Computed values

formula; case; theory; remark; result
the reaction CH2CH(C)O* → CHCH(C)O* + H* on Rh(211); -; r²SCAN+rVV10//rev-vdW-DF2; "not checked against measurements; the slab's lower magnetic state isn't used"; reaction energy (each species adsorbed separately) 0.17 eV
a-HfO2 with an OH site density of 6.7 sites/nm²; reaction O-H* + HfCp2Me2 → O-Hf(C5H5)2Me* + CH4 (HfCp2Me2 = bis(cyclopentadienyl)dimethylhafnium), 1.19 nm² cell; ωB97M-V//r²SCAN+rVV10; "not checked against measurements; one patch of a glass that a learned potential made"; "reaction energy (from the separated reactants to the adsorbed products) -2.67 eV; reaction energy (from the separated reactants to the separated products) -2.33 eV; desorption energy of the gaseous product 0.34 eV"
reaction Al(N(CH3)2)* → Al* + N(CH3)2* on Al-terminated γ-TiAl(110); -; r²SCAN+rVV10//rev-vdW-DF2; "this method puts whole depositions too far uphill; the slab's lower magnetic state isn't used"; reaction energy (each species adsorbed separately) 0.55 eV
bond scission of adsorbed C2H6 that gives C2H5* and H* on molybdenum (110); -; rev-vdW-DF2; not checked against measurements; reaction energy (each species adsorbed separately) -0.76 eV
decomposition of adsorbed CC(CF3)O to adsorbed CF3CO and adsorbed atomic carbon on the Ir(111) surface; -; optB88-vdW//rev-vdW-DF2; not checked against measurements; reaction energy (each species adsorbed separately) -0.13 eV
clean Ru(0001) surface; "reaction Ru(dmbd)(CO)3 → C9H9O3Ru* + H* (by C-H scission; Ru(dmbd)(CO)3 = tricarbonyl(2,3-dimethylbutadiene)ruthenium), 1.01 nm² cell"; RPBE//r²SCAN+rVV10; "not checked against measurements; other bonds change too"; reaction energy (from the separated reactants to the adsorbed products, with the surface annealed) -1.10 eV
decomposition of CH2* into CH* and H* over the Mo/Si-terminated (110) facet of MoSi2 in its tetragonal phase; -; optB88-vdW//rev-vdW-DF2; not checked against measurements; reaction energy (each species adsorbed separately) -0.54 eV
unpassivated TiN(100) surface; etch step HBr(g) → Br (on 1 Ti) + H (on 1 N) (HBr splitting its H-Br bond, starting over Ti and N), 1.16 nm² cell; r²SCAN+rVV10; "not checked against measurements; its electronic state is in doubt"; reaction energy (from the separated reactants to the product) -1.58 eV